DFT results

1. CaPdIn (P31m): PBEsol DOS near E_F (about ±0.4 eV) 0.495 states/eV per atom